Calculated properties

Crystal  Space group  Method  Result
CdGa4Sb4Se  R3m  HSE06  theoretical lowest direct bandgap 0.80 eV; theoretical band-gap energy (incl. SOC) 0.56 eV
La2 Mg1 O4  Cmce, no. 64  HSE06  theoretical lowest direct bandgap 4.85 eV; crystallographic density D_x 6.34 g/cm3; E_compound − E_competing phases 58 meV/atom
Cd2 Ge1 P4 Si1  I-4, no. 82  HSE06  theoretical lowest direct bandgap 2.09 eV; crystallographic density D_x 4.27 g/cm3; E_compound − E_competing phases 0 meV/atom
HgGa2S2  R-3m  HSE06  theoretical lowest direct bandgap 1.85 eV
Ca2 P2 Se6  P2₁/c, no. 14  HSE06  theoretical lowest direct bandgap 3.19 eV
Cu2 Ge1 Hg1 S3 Se1  Cm, no. 8  HSE06  theoretical lowest direct bandgap 0.94 eV
Ag5 Ba2 S6 Y1  C2/m, no. 12  r2SCAN+rVV10  theoretical lowest direct bandgap 1.80 eV
Au1 Ba1 N1 Sr1  Cmcm, no. 63  HSE06  theoretical lowest direct bandgap 0.13 eV; theoretical band-gap energy (incl. SOC) 0.18 eV